DFT-PBE run on Ga5AlP6 (P3m1), +0.5% uniaxial strain along [1-100] finished: hole effective mass mh* harmonically averaged over directions = 0.265 m0, E_strain = 0.191 meV atom⁻¹, longitudinal stress in uniaxial tension (+) or compression (−) = 0.677 GPa
RPBE run on VLuS4 (I41/amd, #141), uniaxially strained by -2% along [110] finished: hole effective mass mh* harmonically averaged over directions = 1.214 m0
GFN1-xTB (tight binding) run on 6H-SiC (P63mc), -1.6% biaxial strain in the (0001) plane finished: hole effective mass mh* harmonically averaged over directions = 1.025 m0, E_strain = 9.133 meV atom⁻¹, mean in-plane normal stress in the tension-positive convention = -8.304 GPa; vs experimental value: unstrained SiC (6H, P63mc): hole mass 1 m_e (single overall value)
DFT-PBE run on ordered Zr0.25Ti0.75O2 (Cm, #8), -1% biaxial strain parallel to (100) (remark: doubtful) finished: hole effective mass mh* harmonically averaged over directions = 3.871 m0
DFT-PBEsol run on Sr2HfTiO6 (Pmm2), +2.4% biaxial strain in the (001) plane (remark: doubtful) finished: hole effective mass mh* harmonically averaged over directions = 1.450 m0
GLLB-SC run on Sn2Mg4SiGeN8 (P1, #1) (remark: doubtful) finished: hole effective mass mh* harmonically averaged over directions = 0.812 m0
DFT-PBEsol run on ScTaO4 (scandium tantalate) (P-4m2, #115), pressure: 5 GPa finished: hole effective mass mh* harmonically averaged over directions = 1.143 m0
LAK run on Al2B4N3As3 (Amm2, #38), with the lattice vectors of Al2B4N3P3 finished: hole effective mass mh* harmonically averaged over directions = 0.538 m0
optB88-vdW run on BiCuNF (P3m1, #156) finished: hole effective mass mh* harmonically averaged over directions = 2.384 m0
DFT-PBE run on hexagonal lanthanum oxide (P-3m1, #164) (remark: doubtful) finished: hole effective mass mh* harmonically averaged over directions = 2.056 m0
PBE+D3(BJ) run on Ge3N4 (germanium nitride) (P31c, #159), uniaxially strained by +3.6% along [0001] finished: hole effective mass mh* harmonically averaged over directions = 1.553 m0
mBJ run on AgPS3 (C2/m) (remark: doubtful) finished: hole effective mass mh* harmonically averaged over directions = 2.695 m0
vdW-DF-cx run on Mg4CdZnAs4 (Pm) finished: hole effective mass mh* harmonically averaged over directions = 0.305 m0
DFT-r2SCAN run on NbPb2BiO6 (Pmm2, #25) (remark: doubtful) finished: hole effective mass mh* harmonically averaged over directions = 1.475 m0
PW91 run on Ca2Mg4SbBi3 (Cm, #8) finished: hole effective mass mh* harmonically averaged over directions = 0.129 m0
DFT-PBEsol run on GaScYN3 (Imm2, #44), +1.5% biaxial strain parallel to (001) finished: hole effective mass mh* harmonically averaged over directions = 0.468 m0, E_strain = 6.401 meV atom⁻¹, mean in-plane normal stress in the tension-positive convention = 5.848 GPa